Simulation summary

With DFT-r2SCAN, we obtain for an extra Zr atom in hydrogenated amorphous silicon nitride (SiN:H) with 20% H (charge +1, mean over cells' lowest sites) (remark: the glass is a bond-switching model; the guest binds to a flaw of the glass in some cells) a Bader charge on the Zr atom of 2.00 e and a total magnetic moment of 1 μB.
Calculations on the reaction P (second layer) + Ge (top layer) → P (top layer) + Ge (second layer) (direct exchange between the top two layers; the two bonded atoms swap places directly, with no adatom or vacancy to help) on 2×1 reconstruction of the clean Ge(001) surface (2.56 nm² slab cell) with RPBE//r2SCAN+rVV10 (remark: not checked against measurements; its electronic state is in doubt; the reference surface relaxed to a lower form) yield an E_a,fwd, largest local-minimum-to-saddle rise of 1.35 eV and a reverse activation energy, taken as the largest rise from a minimum to a saddle point of 1.39 eV.
With r2SCAN-D4//ωB97X-D3(BJ), we obtain for the gas-phase dissociative ionization e⁻ + MnCp(CO)(PF3) → Mn(CO)(PF3)⁺ + Cp + 2 e⁻ (remark: not checked against measurements; a ground state's spin is unsure) a thermochemical onset at 0 K of 10.69 eV.
With HSE06 on r2SCAN geometries, we obtain for an O atom (bonded to 2 In and 1 Ga; 3.34 Å from the defect) at interstitial H (charge +1; as a hydroxyl; nearest metals Ga at 2.3 Å, In at 2.4 Å, Ga at 2.6 Å, In at 3.0 Å and In at 3.4 Å) in a-InGaO (In:Ga = 2:1) (remark: such values missed their lab check; a learned potential made the glass) a ¹⁷O NMR quadrupolar coupling parameter C_Q of 4.84 MHz.
With DFT-HSE06, we obtain for Hf on Si's site near the interface of HfO2 on Si(001) (1.3 Å into the Si from interface 2, the lower (001) face of Si against HfO2, at a site bonded to 4 Si) (remark: one site in one model; includes a wider rearrangement of the stack; includes rebonding) a mass-weighted distortion ΔQ (0/-2) of 13.1 amu^½ Å.
With DFT-PBEsol, we obtain for Sb_n (n = 3) on O-precovered Ru(0001) (¼ ML O in hcp hollows, 2×2 periodicity) (lowest total energy among the structures sampled, no cluster-surface reaction) (remark: the same calculation in r2SCAN+rVV10 missed its lab check; rests on an intact structure that is metastable against reacting with the surface) a dissociation energy for loss of one atom as an isolated adatom of 0.14 eV.
Calculations on a C atom (in C5H7CuO2; bonded to H and 2 C) of the adsorbed product of the step O-H* + Cu(acac)2 → O-Cu(acac)* + Hacac on α-cristobalite SiO2(101) with 4.9 single silanols per nm² (coverage 0.61 per nm²) with HSE06 ΔSCF on r2SCAN+rVV10 geometries (remark: not checked against measurements; the product may have lower forms) yield a shift in C 1s core ionisation energy relative to carbon attached to 4 H in CH4 gas of -0.59 eV.
Calculations on a Ta dopant on a Ga site in GaAs (charge 0, spin 1, about Td symmetry, nucleus: Ta with 4 As at 2.52 Å, part of the defect and with the most spin) with PBEsol on HSE06 geometries (remark: transition-metal guests' couplings missed their lab check; the orbital term is left out, and may be large; the isotropic part lacks core polarization) yield a dipolar hyperfine coupling constant of ¹⁸¹Ta (T in A∥ = a_iso + 2T) of 0.00 MHz.
With PBEsol on r2SCAN geometries, we obtain for the coherent twin boundary on (111) in CdSe (F-43m) (a rotation twin) a fault-induced potential step ΔV (electron potential energy), crossing towards the cation face of 0.023 eV.
Calculations on interstitial O near the Al2SiO5/GaN(0001) interface (4.6 Å into the amorphous Al2SiO5 from interface 2, the N face, (000-1), of GaN against Al2SiO5, bonded to 2 Al + 1 O at charge 0, bonded to 2 Al at charge -2, Fermi level at the VBM of GaN, against O2 molecules) with DFT-r2SCAN (remark: one site in one model; includes a wider rearrangement of the stack; the defect moves or rebonds away from this site; its depth differs with its charge; not checked against measurements) yield a defect formation energy in charge state -2 of 2.01 eV.
Calculations on the band of the antisymmetric Si-C stretch of CH3 bonded to Si (mixed with the rock of CH3 bonded to Si; skeletal bend at Si bonded to two C, N and O; one mode per cell) at the reacting site after the step SiMe2(NMe2)2 → SiMe2(NMe2)* + NMe2* on pristine m-HfO2(-111) surface (lateral cell size 1.3 nm²) with r2SCAN+rVV10 (remark: not checked against measurements; the product may have lower forms) yield an out-of-plane IR intensity per cell of 1.3 km/mol.
With r2SCAN+rVV10, we obtain for the band of the bend of CH bonded to two C and two Mo (mixed with the bend of CH bonded to two C and Mo; C-C stretch of CH bonded to two C and two Mo; the 6th highest in wavenumber of 7 such; 2 modes per cell) at the reacting site after the step RuCp2 → Ru(C5H5)* + C5H5* on bare Mo(110) surface (lateral cell size 1.1 nm²) (remark: such values missed their lab check in r2SCAN+rVV10; the product may have lower forms) a harmonic vibrational frequency (intensity-weighted average) of 871 cm⁻¹.
Calculations on Ru on the Si site at the Σ5 (310)[001] symmetric tilt GB in CaF₂-type CoSi2 (with 1.12 solute atoms per square nanometre) with DFT-PBEsol (remark: not checked against measurements; a lower structure may exist) yield a minimum E_seg with respect to an equivalent bulk CoSi2 site (negative if bound) of -1.19 eV.
With ωB97M-V/SMD//B3LYP-D4 with 12 explicit outer waters, we obtain for the protolytic equilibrium [Sr(C2O4)(H2O)6] ⇌ [Sr(C2O4)(OH)(H2O)5]⁻ + H⁺ in aqueous medium (ligand, in any protonation state: oxalate) (remark: this method missed its lab check; the method's mean absolute error on like measurements is 1.6 log units) an ionisation constant pKa at 25 °C of 11.6 and a standard free energy of reaction (ΔG°_r, 25 °C) of 66.2 kJ mol⁻¹.
With DFT-HSE06, we obtain for a W dopant on a Ti site in antiferrodistortive SrTiO3 (charge +1, spin 1/2, about C1 symmetry, nucleus: O with 1 Ti at 1.95 Å, 1 W at 1.97 Å and 2 Sr at 2.74 to 2.76 Å, 1.97 Å from the atom with the most spin) (remark: some of the distortion may be the host's own) a smallest-magnitude principal value of the ¹⁷O hyperfine tensor of 1.68 MHz, a ¹⁷O HFC principal value A_ii (second largest in magnitude) of 5.54 MHz, a ¹⁷O principal hyperfine coupling constant (largest in magnitude) of 6.44 MHz and a core contribution to the ¹⁷O Fermi contact term of -0.43 MHz.
With HSE06 ΔSCF on r2SCAN geometries, we obtain for an O atom (neighbours Ga at 1.81 Å (which has 4 O), Zn at 1.92 Å (4 O), Zn at 2.01 Å (4 O); 3.58 Å from the defect) at an O vacancy holding one H (charge -1; as H on metal; the missing O was bonded to 2 Ga and 2 Zn; nearest metals Ga at 1.7 Å, Zn at 2.1 Å, Ga at 2.3 Å, Zn at 2.4 Å and Zn at 2.8 Å) in a-GaZnO (Ga:Zn = 1:1) (remark: not checked against measurements; a learned potential made the glass; it may ionize in a larger cell; metals trap two of the electrons; without the cell's charged background, about 0.2 eV higher per unit of positive charge) an oxygen 1s core-level binding energy minus its mean value in the film without defects of -0.67 eV.
With r2SCAN-D4//ωB97X-D3(BJ), we obtain for the gas-phase metathesis VOCl3 + SiH3N(CH3)2 → VO(N(CH3)2)Cl2 + SiH3Cl (remark: not checked against measurements) a H(TS) − H(separated reactants) at 298 K on the singlet (S = 0) surface of 18.3 kJ mol⁻¹.
Calculations on Au on Al's site in alpha-Al2O3 (R-3c) (charge +1, spin 1/2, about C1 symmetry, nucleus: O with 3 Al at 1.84 to 2.00 Å and 1 Au at 2.16 Å, 2.16 Å from the atom with the most spin) with DD-PBE0 on HSE06 geometries yield an isotropic ¹⁷O hyperfine constant A_iso of -79.7 MHz, a uniaxial hyperfine constant b of the oxygen-17 nucleus (A∥ = a + 2b) of -40.5 MHz and an atomic spin population (Voronoi partitioning) of 0.226 electrons.
Calculations on an In atom (with a share of the trapped electrons; neighbours O at 2.10, 2.14, 2.23 and 2.36 Å; nearest metal In at 2.86 Å; 3.39 Å from the defect) at interstitial H (charge -1; as a hydroxyl; nearest metals Zn at 2.6 Å, Ga at 2.7 Å, In at 2.7 Å, In at 2.7 Å and Zn at 3.1 Å) in amorphous In-Ga-Zn oxide (In:Ga:Zn = 2:1:1) with LAK ΔSCF on r2SCAN geometries (remark: not checked against measurements; a learned potential made the glass; it may ionize in a larger cell; metals trap two of the electrons, and in HSE06 such forms are almost never as stable as charge +1; without the cell's charged background, about 0.2 eV higher per unit of positive charge) yield an indium 3d core-level binding energy minus its mean value in the film without defects of -0.76 eV.
Calculations on Pd on Mg's site in MgO (Fm-3m) (charge -1, spin 1/2, about D4h symmetry, nucleus: Pd with 6 O at 2.24 to 2.38 Å, part of the defect and with the most spin) with r2SCAN on HSE06 geometries yield an atomic spin population (Voronoi partitioning) of 0.752 electrons.
Calculations on a single Zn adatom at a square-microfacet (A-type) step on the Rh(111) surface with transition-state theory on r2SCAN+rVV10 with PBEsol's prefactor (remark: this method missed its lab check on barriers; the slab's magnetism may be an artefact; only a scale, as the barrier is under 3 kT) yield a Γ_hop per path on the terrace at 250 °C of 1.7e+11 s⁻¹ and a Γ_hop per path on the terrace at 400 °C of 2.9e+11 s⁻¹.
Calculations on lateral Si diffusion within the coincidence-lattice interface of Ir(111) on N-terminated TiN(111) (commensurate 16:13 interface supercell, rotated 13.9°, TiN strained 0.8%/0.8%) with RPBE (remark: the same calculation in r2SCAN missed its lab check; an idealized interface) yield a ΔE_sub of Si relative to the most stable Si state there of 0.00 eV, an E(Si_Ir + V_Ir pair) − E(most stable Si state there) of 0.42 eV and a Si interstitial(cy) energy relative to the Si ground-state configuration there of 0.24 eV.
Calculations on an O atom (bonded to 2 In and 1 Ga; 2.80 Å from the defect) at an O vacancy with one H 2.1 Å away (charge -1; as H on metal; the missing O was bonded to 1 In and 3 Zn; the metals nearest to the vacant site are Zn at 1.6 Å, Zn at 1.9 Å, In at 2.0 Å, Zn at 2.7 Å and Zn at 3.3 Å) in amorphous phase of In-Ga-Zn-O with 3:1:1 cation stoichiometry with DFT-r2SCAN (remark: not checked against measurements; a learned potential made the glass; it may ionize in a larger cell; metals trap two of the electrons, and in HSE06 such forms are almost never as stable as charge +1; without the cell's charged background, about 0.2 eV higher per unit of positive charge; with the core hole its sign may differ) yield an initial-state O 1s core-level binding energy shift relative to the O average in the defect-free film of -0.31 eV and a change in the atom's initial-state O 1s binding energy on introducing the defect of -0.25 eV.
With rev-vdW-DF2 on r2SCAN+rVV10 geometries, we obtain for the reaction As-Se + H2 → As-H + H-Se of one molecule with one As-Se bond in a-As2Se3 (a single typical 2.45 Å bond between the attacked As (bound to 3 Se) and the leaving Se (bound to 2 As, bond angle 85°)) (remark: not checked against measurements; a learned potential made the glass) a pre-reaction complex (PRC) formation energy from the free gas molecule and the empty glass host of 0.53 eV.
With TASK, we obtain for an Al vacancy near the interface of a SiO2 layer on the polar faces of Al0.25Ga0.75N (depth 1.4 Å in Al0.25Ga0.75N, interface 2 = N-polar (000-1) Al0.25Ga0.75N meeting SiO2, 4 N nearest neighbours) (remark: one site in one model; one charge is only metastable; the defect moves or rebonds away from this site; includes a wider rearrangement of the stack; the same calculation in HSE06 missed its lab check) a Fermi level position above the Al0.25Ga0.75N VBM where the stable charge state changes between +4 and +3 of -0.47 eV.
With optB88-vdW//rev-vdW-DF2, we obtain for CN* -> C* + N* on Al-terminated NiAl(100) (remark: not checked against measurements) a reaction energy E_rxn, non-interacting separate adsorbates of -1.15 eV.
Calculations on Si2H6* + F* → SiH3SiH2* + HF* on Mo3Si(110) (Si termination, precovered with 14.8 F per nm²) (simulation cell of 1.35 nm² in the surface plane) with harmonic transition-state theory on RPBE//rev-vdW-DF2 (remark: the surface itself rearranges; the layer rearranges into a lower form than its reference; it may split as it lands; the layer has a lower arrangement that the search missed; the barrier may be too high, as the path starts above the reactants' lowest state; the layer rearranges into a higher form than its reference, and a lower one may exist; may include a further rebuilding of the surface) yield a base-10 logarithm of the per-site forward rate constant in s⁻¹ at 200 °C and unit coverages of -18.7, a base-10 logarithm of the per-site forward rate constant in s⁻¹ at 300 °C and unit coverages of -13.5 and a base-10 logarithm of the per-site forward rate constant in s⁻¹ at 400 °C and unit coverages of -9.9.
With ωB97M-V/SMD//B3LYP-D4 with 12 explicit outer waters, we obtain for [Hf(C3H6NO3)(OH)3(H2O)] in water (octahedral, singlet, ligand bound by 1 alcohol O and 1 carboxyl O, protonated at amine N; ligand, in any protonation state: L-serinate) a summed IAO partial charge of the outer waters of -0.08 e.
With r2SCAN molecular dynamics, we obtain for a recoiling B atom in BN (F-43m) (bonded to 4 N, 184-atom cell at 0 K, kicked about 3° off [100], 53° from pointing at a bonded neighbour, on a line that passes 0.2 Å from the B atom 3.6 Å ahead, one trajectory after a recoil of 35.7 eV) a t(E_pot,max) of 40.3 fs, a displacement of the primary knock-on atom from its lattice site at maximum potential energy of 3.14 Å, a B–B distance of closest approach in the simulation cell of 1.19 Å, a minimum B–N pair separation r_min attained in the simulation box of 1.21 Å and a N–N distance of closest approach in the simulation cell of 2.24 Å.
With DFT-r2SCAN, we obtain for an ordered alloy formed by replacing 1 out of every 8 In atoms with Sn in InP (F-43m, #216) (In7SnP8 (F-43m), uncharged cell, pure shear stress on (111) along [11-2], other stresses zero) an interatomic distance of the most elongated In-P neighbor pair at 38.5% applied shear strain of 2.633 Å, an interatomic distance of the most elongated In-P neighbor pair at 42% applied shear strain of 2.655 Å, an interatomic distance of the most elongated In-P neighbor pair at 45.5% applied shear strain of 2.672 Å, an interatomic distance of the most elongated In-P neighbor pair at 47.2% applied shear strain of 2.675 Å and an interatomic distance of the most elongated In-P neighbor pair at 49% applied shear strain of 2.673 Å.
With DFT-HSE06, we obtain for a Li dopant on an Al site neighboring a Mg dopant on an Al site in AlN (charge -1, spin 1, about Cs symmetry, nucleus: Mg with 4 N at 2.01 to 2.05 Å, part of the defect, 2.02 Å from the atom with the most spin) (remark: the isotropic part lacks core polarization) a ²⁵Mg Fermi contact term a_iso of 1.76 MHz and a ²⁵Mg axial hyperfine parameter b (A∥ = a + 2b) of -0.31 MHz.
With HSE06 on r2SCAN+rVV10 geometries, we obtain for Mn in place of Ti at the head-to-tail 90° domain wall on (101) in tetragonal PbTiO3 (charge 0, defect at (0.5, 0.5, 0.5) of the non-polar parent's cell, one defect per 89 Å² of wall) (remark: not checked against measurements) a defect–domain-wall binding energy (positive = attractive) of 0.067 eV and a magnitude of ΔE between the domains on either side of the wall of 0.005 eV.